Simulation summary

tetragonal InY$_{2}$AlN$_{4}$ (space group No. 115)
functional: SCAN
mean electron effective mass: 0.20 electron masses

VSnPtSe6 (space group P3m1)
functional: rev-vdW-DF2
lattice constant a: 3.719 Å
lattice constant c: 16.93 Å
density: 6.868 g/cm³
mean distance to the nearest neighbour: 2.596 Å
shortest distance from V to its first shell of neighbours: 2.551 Å
longest distance from V to its first shell of neighbours: 2.572 Å